We ran RPBE on a (100) film of ZrTiSi₂ (about 7 Å thick (on the ordered crystal's own axes), with Ta for the outermost Ti) and found that its calculated bandgap is 0.00 eV. When the (110) facet of Se (Pbam, No. 55) (10.9 Å film) is calculated with PBEsol (remark: doubtful: differences from other cells or methods may come from unequal k-meshes, smearings or other settings), the average nearest-neighbor distance is 2.407 Å, the film thickness t from the outermost nuclear positions is 9.514 Å and the smallest interatomic separation is 2.382 Å. We ran PBE on the (112̄0) facet of MgCdTe₂ (R3m, No. 160) (11.6 Å film) and found that its surface formation energy is 0.26 J/m^2. When SnSi2Ge3 (I-4m2) is calculated with PET-OMAD-S (machine-learned potential), the B0 is 64 GPa. We ran PBEsol on Si₂GeSn (P3m1, No. 156) and found that its lattice parameter a is 4.065 Å, its unit cell dimension c is 6.725 Å, its ρ is 4.270 g/cm^3, its average nearest-neighbor distance is 2.431 Å and its d_min (non-H atoms only) is 2.361 Å. We ran LDA on In₃AlSb₄ (Amm2, No. 38) and found that its average volume per atom is 32.4 Å^3/atom. When a neutral Sn_Zn center in ZnSnN₂ (R3m, No. 160) (28-atom cell, from the pure elements) is calculated with LDA (remark: doubtful: it includes the strain energy of another functional's geometry), the E_f is 0.55 eV. When the (101̄0) facet of wurtzite InP (7.3 Å film) is calculated with PBE, the E_vac − E_VBM is 5.21 eV. Measurements on InP (F-43m) find an ionisation energy of 5.7 eV (photoemission threshold). When a Cd_Sr center in calcite-type SrCO₃ (R3̄c, No. 167) (1 in 8) is calculated with r2SCAN+rVV10 (remark: doubtful: it includes the strain energy of another functional's geometry), the substitution energy E_sub is 4.72 eV. We ran LDA on a Zn_Al center (next to 6 Al and 6 Ti) in TiAl₂ (I4₁/amd, No. 141) (1 in 16) and found that its D(E) averaged from about 0.4 eV below to about 0.4 eV above EF is 0.450 states/eV per atom. We ran PBEsol on the (112̄0) facet of RuIr (R3̄m, No. 166) (8.1 Å film) and found that its surface formation energy is 3.44 J/m^2. We ran PW91 on a neutral Ba_In center in BaIn₂SiGe (I4mm, No. 107) (25-atom cell) and found that its D(E) averaged from about 0.4 eV below to about 0.4 eV above EF is 0.407 states/eV per atom.